compound	symmetry	system	theory	remark	formation energy [eV]
Hf3TaNb3C7	Cm	neutral missing niobium atom (site 3 of 3), 42-atom simulation cell, with respect to the elemental phases	PBEsol	-	7.69
TiNb2Ge6	C222	neutral missing germanium atom (next to 5 Ge, 2 Nb and 3 Ti), 36-atom simulation cell, with respect to the elemental phases	PET-OMAD-S (machine-learned potential)	-	1.61
TaPt	Pmma	neutral Ta vacancy (site 2 of 2), 24-atom cell, Ta-rich	HSE06	doubtful: it includes the strain energy of another functional's geometry	2.67
TaVIr2Ge2	Pm	neutral iridium on the tantalum site (site 2 of 4), 48-atom simulation cell, with respect to the elemental phases	r²SCAN	-	2.78
ordered HgS0.5Se0.5	I-42d	neutral mercury self-interstitial, 32-atom simulation cell, with respect to the elemental phases	HSE06	doubtful: it includes the strain energy of another functional's geometry	2.03
Ga4Al3P7	Imm2	neutral phosphorus on the aluminum site (site 1 of 2), 28-atom simulation cell, with respect to the elemental phases	PBEsol	-	2.97
NiGaSn	F-43m	neutral oxygen interstitial, 24-atom simulation cell, with respect to the elemental phases	LDA	doubtful: it includes the strain energy of another functional's geometry	0.78
InAlS3	P63/mmc	neutral missing indium atom, 30-atom simulation cell, with respect to the elemental phases	r²SCAN	-	5.50
In2GaBAs4	Pmm2	neutral oxygen interstitial, 32-atom simulation cell, with respect to the elemental phases	BEEF-vdW	doubtful: it includes the strain energy of another functional's geometry	-2.29
CaLa2SbN	P4/mmm	neutral missing calcium atom, 30-atom simulation cell, with respect to the elemental phases	PBEsol	-	0.43
In2AlP3	Pm	neutral phosphorus on the aluminum site (site 2 of 2), 24-atom simulation cell, with respect to the elemental phases	r²SCAN+D3(BJ)-ATM	-	3.32
Fe4Pt4Ni5	P-1	neutral nickel on the iron site, 26-atom simulation cell, with respect to the elemental phases	r²SCAN	-	0.41
ZnSb2Te	R3m	neutral hydrogen interstitial, 28-atom simulation cell, with respect to the elemental phases	r²SCAN+D4	doubtful: it includes the strain energy of another functional's geometry	1.30
Co2PtCu4Al3	P3m1	neutral copper on the cobalt site (11-fold site), 30-atom simulation cell, with respect to the elemental phases	r²SCAN	-	-0.52
V5Ga3	I-4m2	neutral missing vanadium atom (next to 6 Ga and 6 V), V-rich environment, 32 atoms per supercell	r²SCAN+D3(BJ)	-	1.99
Cd7ZnS7Te	R3m	neutral S interstitial, 48-atom cell, from the pure elements	r²SCAN+SOC	doubtful: it includes the strain energy of another functional's geometry	0.75
VZn7	Fm-3m	neutral missing zinc atom (next to 12 Zn), V-rich environment, 32 atoms per supercell	r²SCAN+D3(BJ)-ATM	doubtful: the cells may be in different spin or electronic states, so their differences needn't come from the stated change	-0.05
Sr2MoAlO6	Fm-3m	neutral oxygen self-interstitial, 40-atom simulation cell, with respect to the elemental phases	mBEEF	doubtful: it includes the strain energy of another functional's geometry	1.46
Zn4STe3	Amm2	neutral Te interstitial, 32-atom cell, from the pure elements	r²SCAN	-	1.97
B4N3P	Amm2	neutral missing phosphorus atom, 64-atom simulation cell, with respect to the elemental phases	MACE-MPA-0 (machine-learned potential)	-	-0.01
TaO2F (tantalum dioxyfluoride)	Imma	neutral missing oxygen atom (site 1 of 2), 32-atom simulation cell, with respect to the elemental phases	PBEsol	doubtful: the cell isn't fully relaxed	6.03
SbTeI (antimony telluroiodide)	C2/m	neutral tellurium on the antimony site, 36-atom simulation cell, with respect to the elemental phases	LDA	doubtful: it includes the strain energy of another functional's geometry	0.92
Ta2Se	-	neutral missing tantalum atom (13-fold site) in a sheet, Se-rich environment, 54 atoms per supercell	HSE06	doubtful: it includes the strain energy of another functional's geometry	-0.54
YCd2BiO6	R3	neutral missing cadmium atom (site 1 of 2), 40-atom simulation cell, with respect to the elemental phases	HSE06	doubtful: it includes the strain energy of another functional's geometry	6.52
La3Rh9B2Ge	P-3m1	neutral missing rhodium atom (14-fold site), 30-atom simulation cell, with respect to the elemental phases	HSE06	doubtful: it includes the strain energy of another functional's geometry	1.38
In4Ga4As7Sb	Pm	neutral In vacancy (site 4 of 4), 32-atom cell, from the pure elements	LDA	doubtful: it includes the strain energy of another functional's geometry	3.19
ScPd14Ag	P4/mmm	neutral missing palladium atom (site 5 of 5), 32-atom simulation cell, with respect to the elemental phases	PBEsol	-	1.48
Ru5Al6	C2/m	neutral missing ruthenium atom (site 3 of 3), Al-rich environment, 33 atoms per supercell	r²SCAN	-	0.23
SrAs2S4	P1	neutral Cu interstitial, 35-atom cell, from the pure elements	PBEsol	-	0.41
Fe3Co4Si	I4/mmm	neutral missing cobalt atom, 32-atom simulation cell, with respect to the elemental phases	r²SCAN	-	1.70
ScZrIrAg	F-43m	neutral Ag vacancy, 32-atom cell, from the pure elements	optB88-vdW	doubtful: it includes the strain energy of another functional's geometry	0.14
Mg3Y3PtCuAl	P3	neutral Al-on-Mg antisite, 27-atom cell, from the pure elements	HSE06	doubtful: it includes the strain energy of another functional's geometry	-0.75